First-principles data

Zn3In2Ga4 in Fmmm, orthorhombic by r2SCAN → electrons per atom (filled shells, Zn 3d) 10, band centre from the Fermi level (filled shells, Zn 3d) -7.82 eV, electrons per atom (filled shells, In 5s) 1.3, band centre from the Fermi level (filled shells, In 5s) -4.87 eV, electrons per atom (filled shells, In 5p) 2.0, band centre from the Fermi level (filled shells, In 5p) -3.89 eV
Sc5SiS4 in I4/m, tetragonal by r2SCAN → electrons per atom (filled shells, Sc 3d) 1.9, band centre from the Fermi level (filled shells, Sc 3d) -3.47 eV, electrons per atom (filled shells, Si 3p) 3.4, band centre from the Fermi level (filled shells, Si 3p) -2.39 eV, electrons per atom (filled shells, S 3p) 4.8, band centre from the Fermi level (filled shells, S 3p) -5.39 eV
SrAuZn2In in I4mm by r2SCAN → electrons per atom (filled shells, Au 5d) 9.8, band centre from the Fermi level (filled shells, Au 5d) -4.79 eV, electrons per atom (filled shells, Zn 3d) 10, band centre from the Fermi level (filled shells, Zn 3d) -7.40 eV, electrons per atom (filled shells, In 5s) 1.6, band centre from the Fermi level (filled shells, In 5s) -5.61 eV
DyMn4Al8 in I4/mmm, tetragonal by r2SCAN → electrons per atom (filled shells, Dy 5d) 2.4, band centre from the Fermi level (filled shells, Dy 5d) -2.51 eV, electrons per atom (filled shells, Mn 3d) 5.9, band centre from the Fermi level (filled shells, Mn 3d) -2.39 eV, electrons per atom (filled shells, Al 3p) 2.3, band centre from the Fermi level (filled shells, Al 3p) -3.64 eV
NiSiAsP2 in Cm, monoclinic by r2SCAN → electrons per atom (filled shells, As 4p) 3.4, band centre from the Fermi level (filled shells, As 4p) -4.41 eV, electrons per atom (filled shells, P 3p) 3.5, band centre from the Fermi level (filled shells, P 3p) -4.94 eV
YMgInTe3 in Cmcm, orthorhombic by r²SCAN+rVV10 → electrons per atom (filled shells, Te 5p) 4.7, band centre from the valence band top (filled shells, Te 5p) -2.23 eV
Ba2Mg4Ge3Bi in P-4m2, tetragonal by r2SCAN → electrons per atom (filled shells, Ba 5p) 6.0, band centre from the Fermi level (filled shells, Ba 5p) -13.97 eV, electrons per atom (filled shells, Ge 4s) 1.7, band centre from the Fermi level (filled shells, Ge 4s) -8.10 eV, electrons per atom (filled shells, Ge 4p) 4.2, band centre from the Fermi level (filled shells, Ge 4p) -1.85 eV
Pt2Cu3Ga8 in Cmmm, orthorhombic by r2SCAN → electrons per atom (filled shells, Ga 4p) 2.2, band centre from the Fermi level (filled shells, Ga 4p) -4.09 eV
Zr2Ta4Zn3C3 in C2/c, monoclinic by r2SCAN → electrons per atom (filled shells, Zr 4d) 3.0, band centre from the Fermi level (filled shells, Zr 4d) -2.61 eV, electrons per atom (filled shells, Ta 5d) 4.1, band centre from the Fermi level (filled shells, Ta 5d) -3.10 eV, electrons per atom (filled shells, Zn 3d) 9.9, band centre from the Fermi level (filled shells, Zn 3d) -7.12 eV
Ti10GeSb6 in P-31m, trigonal by r2SCAN → electrons per atom (filled shells, Sb 5s) 1.5, band centre from the Fermi level (filled shells, Sb 5s) -10.63 eV, electrons per atom (filled shells, Sb 5p) 3.7, band centre from the Fermi level (filled shells, Sb 5p) -4.09 eV
LaRuAl in Pnma, orthorhombic by r2SCAN → electrons per atom (filled shells, La 5d) 2.2, band centre from the Fermi level (filled shells, La 5d) -2.29 eV, electrons per atom (filled shells, La 4f) 0.2, band centre from the Fermi level (filled shells, La 4f) -1.46 eV, electrons per atom (filled shells, Ru 4d) 7.5, band centre from the Fermi level (filled shells, Ru 4d) -1.83 eV
Y4RhZn2Al in R-3m, rhombohedral by r2SCAN → electrons per atom (filled shells, Y 4d) 2.3, band centre from the Fermi level (filled shells, Y 4d) -2.00 eV, electrons per atom (filled shells, Rh 4d) 8.4, band centre from the Fermi level (filled shells, Rh 4d) -2.46 eV, electrons per atom (filled shells, Zn 3d) 9.9, band centre from the Fermi level (filled shells, Zn 3d) -7.35 eV